First-principles data

crystal	symmetry	functional	result
CaSe (calcium selenide)	P6$_{3}$/mmc	r²SCAN+rVV10 shifted to the HSE06 gap	direct absorption onset at α = 1 μm⁻¹ 3.86 eV; calculated optical absorption onset relative to E$_{g}$ 0.69 eV; direct absorption onset at α = 10 μm⁻¹ 4.16 eV; direct contribution to the absorption coefficient at 589 nm 0.00 per μm; limiting efficiency of a 0.5-micrometre-thick solar cell based on the direct absorption spectrum 0.4 %
Ni$_{2}$YLaP$_{2}$	P$\bar{3}$m1	r2SCAN meta-GGA	principal EFG component V$_{zz}$ at the La site -8.19 ×10²¹ V/m²; quadrupole asymmetry parameter for lanthanum 0.00; La NQCC (absolute value) 40.8 MHz; highest nuclear quadrupole resonance frequency of lanthanum 8.74 MHz; principal EFG component V$_{zz}$ at the Y site -1.50 ×10²¹ V/m²; quadrupole asymmetry parameter for yttrium 0.00